Be4Ni3Co (space group Im-3m)
functional: PBE
density: 6.39 g/cm³
cohesive energy: 4.74 eV/atom
states at Fermi level: 0.18 per eV per atom

CuSrF5 (space group C2/c)
functional: r²SCAN
density: 3.83 g/cm³
cohesive energy: 4.20 eV/atom

Sn2Pt5 (space group P4/mmm)
functional: PBE
volume: 18.0 Å³/atom

In2Zr (space group I41/amd)
functional: r²SCAN
density: 8.02 g/cm³
energy above competing phases: -21 meV/atom
cohesive energy: 3.90 eV/atom
states at Fermi level: 0.32 per eV per atom

Hf5Ni4Rh2As6 (space group P1)
functional: r²SCAN
volume: 17.7 Å³/atom

PbCdNa2 (space group P63/mmc)
functional: r²SCAN
net moment: 0.00 μB/atom

GdLiCs2I6 (space group P63mc)
functional: PBE
largest atomic moment: 6.91 μB
magnetisation: 0.18 T
lead of parallel spins over the best other order: 0.0 meV per magnetic atom

Hg2CdO2 (space group C2/m), gap: HSE06, wavelength: 589, thickness: 500
functional: r2SCAN with independent particles and HSE06's gap, at long wavelengths
long-wave refractive index by independent particles: 2.69
long-wave birefringence by independent particles: 0.603